Simulation summary

Formula, System, Method, Remark, Shortest nonbonded distance from adsorbate C to surface H [Å]
"RuCp2 adsorbed on TiN(111), with a full layer of NH in the places of the next N", "molecular adsorption, coverage 1.08 nm⁻²", r2SCAN+rVV10, an idealized termination, 2.49
"EtCpH adsorbed on hydroxylated α-Al2O3(0001), with 15.3 bridging OH per nm²", "molecular adsorption, coverage 0.73 nm⁻²", r2SCAN+rVV10, -, 2.36